Computed values

Within LDA, indium aluminum selenide (InAlSe2) in C2/c (remark: doubtful: it includes the strain energy of another functional's geometry) is found to have a formation energy of -0.62 eV per atom. Within GGA-PBEsol, manganese tungsten iron boride (MnWFeB2) in Cmmm is found to have a mean distance from W to its 6 nearest neighbours of 2.309 Å. Hf on the Zr site (Hf_Zr) (8-fold site) in NSi3Zr5 in P6_3/mcm (1 out of 20) was studied in vdW-DF3-opt1, where its density of states within about 0.4 eV of the Fermi level equals 0.450 states/eV per atom. AsCa2NZn in P2_1/m was studied in HSE, where its theoretical smallest direct gap equals 1.684 eV. barium zirconium oxide (BaZrO3) in R-3 was studied in r2SCAN+rVV10, where its hole mass (harmonic mean over directions) equals 2.974 m_e. Within Stillinger-Weber (force field), Hg2Zn2S3Se in Cm is found to have a shear modulus (Hill average) of 26.16 GPa, a Young's modulus (Hill average) of 69.99 GPa, a Poisson's ratio (Hill average) of 0.337, a longitudinal speed of sound in a polycrystal of 4.106 km/s, a transverse speed of sound in a polycrystal of 2.034 km/s and an elastic Debye temperature of 238.3 K. Within r²SCAN, Ge3SiTiW(100) surface in C2 (8.4 Å thick layer) is found to have a work function of 4.58 eV. Neutral antisite Pd on the Mg sublattice (Pd_Mg) in intermetallic Mg2Pd5Au5 in C2/m (36-atom host supercell, chemical potentials taken from the elemental phases) was studied in r2SCAN+rVV10, where its formation energy equals 1.61 eV.